U(BH4)4 (I422, tetragonal) by r2SCAN+rVV10 → D_calc 3.43 g/cc, E_compound − E_competing phases 47 meV atom⁻¹, crystal binding energy relative to isolated atoms 3.40 eV/atom, total DOS at the Fermi energy 0.40 per eV per atom; vs lab value: U(BH4)4 (P43212): density = 2.69 g/cm³
BaPd2P4 (I4/mmm) by r²SCAN → ΔEf -0.76 eV/atom